First-principles data

B3LYP-D4/C-PCM with no outer waters gives the aqueous species Sc(NH$_3$)(H$_2$O)$_7$³⁺ (square antiprismatic, singlet) a Sc–NH3 bond length of 2.282 Å, a length of the shortest Sc–OH₂ bond of 2.218 Å and a Sc–H2O bond length (max) of 2.280 Å.